Simulation summary

According to rev-vdW-DF2, a freestanding sheet of GeBiSbTe₄ [R3m, no. 160] (2 ML) (remark: doubtful) has an electron work function of 5.39 eV. According to DFT (PBE), the (010) surface of ZrTi2FeNi2 [P21/m] (4.1 Å film) (remark: doubtful) has an electron work function of 3.67 eV. At the DFT (PBE) level, In(101̄1) surface [R3̄m, no. 166] (5.8 Å thick layer) shows an electron work function of 3.96 eV. In the lab, In (tetragonal, I4/mmm) shows a work function of 4.12 eV. According to DFT (r2SCAN), Pd₂GeSi(010) surface [Pmc2₁, no. 26] (18.8 Å thick layer) has an electron work function of 4.32 eV.